Y₆AuZn₅ (space group Cmmm); r²SCAN; λ at the reflectance dip: 400 nm; reflectivity at the dip wavelength: 45 %